Calculated properties

We ran r2SCAN on r2SCAN+rVV10 geometries on a surface Al atom (bonded to 3 N, and to C of the adsorbate; 1.7 Å below the adsorbate-free surface's top heavy atom) beside intact adsorbed InMe3 on F/AlN(0001) at θ = 0.75 F per surface Al (at a coverage of 1.00/nm²) (remark: the slab has an unscreened polarization field; partly dissociated, with a bond stretched by over 18%; at best metastable, as a reacted form is lower; a bond of the surface opens) and found that its Al Bader charge (ground state) is 2.37 e and its Al Bader charge (core-hole state, incl. hole charge) is 2.56 e. When a surface Al atom (bonded to 3 O, and to I of the adsorbate; 0.2 Å above the adsorbate-free surface's top heavy atom) beside intact adsorbed HI on bare alpha-Al2O3 (0001) (at a coverage of 0.73/nm²) is calculated with r2SCAN on r2SCAN+rVV10 geometries (remark: at best metastable, as a reacted form is lower), the Al Bader charge (ground state) is 2.44 e and the Al Bader charge (core-hole state, incl. hole charge) is 2.78 e.